DFT results

| Formula | Space group | Functional | Remark | Result |
|---|---|---|---|---|
| tetragonal Hg₂SeBr₂ | I4̄m2, No. 119 | derived from a calculation of effective masses (r2SCAN on HSE06+D3's structure, without spin-orbit coupling) | - | average in-plane electron effective mass (r2SCAN) 0.13 m_0 |
| TaNiTe2 | Pmna | r2SCAN+rVV10 | - | net magnetization 0.00 μ_B/atom |
| cubic Rb₂CuScBr₆ | Fm3̄m, No. 225 | DFT-r2SCAN | - | high-frequency dielectric constant 4.04; min. optical phonon freq. -17 cm^-1; maximum phonon frequency ω_max at Γ (with NAC) 270 cm^-1 |
| cubic LiYPt₂ | Fm3̄m, No. 225 | DFT-PBEsol | - | computed band gap 0.00 eV |
| orthorhombic TiRhAs | Pnma, No. 62 | DFT-r2SCAN | - | −Re(ε)/Im(ε) at a wavelength of 633 nm 0.00; spectral reflectance at 633 nm 55 %; visible light transmittance of a film 10 nm thick 19 %; reflectivity difference ΔR between polarisations at λ = 633 nm 12 points; ⟨ε2^inter⟩ (λ = 800–2500 nm) 37.7; mean absorption cross section per unit volume of a small sphere in water at wavelengths from 700 to 1350 nm 3.6 μm² per μm³ |
| Y6UO12 | R-3 | DFT-r2SCAN | - | lattice contribution to the thermal conductivity at 300 K (directional average, single isotope per element, r2SCAN + BTE) 4.96 W m⁻¹ K⁻¹; Γ_4ph/Γ_total of heat-carrying phonons at 300 K (r2SCAN, BTE) 9 % |
| rhombohedral Ba₃Si₂O₄Te₃ | R3m, No. 160 | DFT-r2SCAN | - | V/N 25.6 Å³/atom |
| tetragonal PrPd₂Ag₇ | P4/mmm, No. 123 | DFT-r2SCAN | - | bulk modulus K 102 GPa |
| tetragonal BaZn₂Al₂ | I4/mmm, No. 139 | DFT-PBEsol | - | electron-phonon resistivity at 300 K along the direction of highest conductivity 16.22 micro-ohm cm; maximum-to-minimum directional resistivity ratio 1.55; resistivity of a square wire of width 8 nm at 300 K 30.2 micro-ohm cm |
| cubic Ba₃PbCl₈ | Pm3̄m, No. 221 | r2SCAN+rVV10 | - | heat of formation -2.61 eV atom⁻¹ |
| tetragonal CaMg₂Ag₂Ge₃ | P4̄m2, No. 115 | DFT-r2SCAN | - | net magnetization 0.00 μ_B/atom |
| Mg4Te3S | Pmm2 | DFT-HSE06 | - | computed smallest valence-to-conduction band separation at the same k-point 2.74 eV |
| Cu3SeS2 | Cmcm | r2SCAN+rVV10 | - | crystal density 5.23 g/cc; energy of cohesion 3.73 eV atom⁻¹; density of states at the Fermi level 0.277 per eV per atom |
| orthorhombic Rb₃LuGe₃O₉ | C222₁, No. 20 | DFT-r2SCAN | - | net magnetization 0.00 μ_B/atom |
| orthorhombic Rb₇CaLu₆F₂₇ | Imm2, No. 44 | DFT-r2SCAN | without LO-TO splitting | highest Γ-point phonon frequency 545 cm^-1 |
| rhombohedral Rb₃Ag₃P₂ | R3̄m, No. 166 | DFT-r2SCAN | - | heat of formation -0.40 eV atom⁻¹ |
| monoclinic GaSn₂TaO₈ | P2, No. 3 | DFT-r2SCAN | - | hole effective mass in the heaviest direction 30.98 m_0; splitting between the top two valence bands at the VBM 0.26 eV; smallest splitting between the lowest and next conduction bands near the conduction band minimum 0.84 eV; minimum splitting between the top two valence bands near the VBM 0.10 eV |
| orthorhombic BaGaSbO | Pmn2₁, No. 31 | DFT-HSE06 | - | computed smallest valence-to-conduction band separation at the same k-point 1.57 eV; computed SOC-corrected band gap 1.38 eV |
| tetragonal LaZnSbO | P4/nmm, No. 129 | DFT-r2SCAN | - | V/N 21.4 Å³/atom |
| LaPd3Be2 | P6/mmm | DFT-PBEsol | - | net magnetization 0.00 μ_B/atom |
| monoclinic GaIBr₄Cl₄ | C2, No. 5 | DFT-HSE06 | - | computed band gap 2.33 eV |
| Cs3PtAu2 | P63/mmc | r2SCAN+rVV10 | - | photon-energy span of the optically clear window above the lowest-lying plasmon mode 0.00 eV; spectral bandwidth of optical hyperbolicity 0.92 eV; CIELAB chroma 5; L* colour parameter 60; red–green coordinate a* 5; b* component in CIE L*a*b* color space 2 |
| orthorhombic HgTe₂O₅ | Pbcn, No. 60 | DFT-HSE06 | - | computed band gap 3.13 eV |
| orthorhombic NaSb₃O₄I₂ | Amm2, No. 38 | DFT-HSE06 | - | computed band gap 2.15 eV |